BaLaBi2S6 (space group P21/c, no. 14), (0 1 0) facet, top layer BaS, then BaS, from the bulk band edges
functional: r²SCAN+rVV10
conduction band minimum below the vacuum level: 3.14 eV

BeSnAsP (space group Cc), (001) surface, ending in half a plane of AsP over BeSn, from the bulk band edges
functional: DFT-r2SCAN
conduction band minimum below the vacuum level: 4.30 eV